Simulation summary

r²SCAN gives CdTe (F-43m) (in tension along [100], other stresses relaxed) (remark: past the first instability in r2SCAN) a length of the most stretched Cd–Te bond at 32.5% tensile strain of 3.025 Å, a length of the most stretched Cd–Te bond at 35% tensile strain of 3.048 Å, a length of the most stretched Cd–Te bond at 37.5% tensile strain of 3.072 Å, a length of the most stretched Cd–Te bond at 40% tensile strain of 3.096 Å, a length of the most stretched Cd–Te bond at 42.5% tensile strain of 3.116 Å and a length of the most stretched Cd–Te bond at 45% tensile strain of 3.133 Å.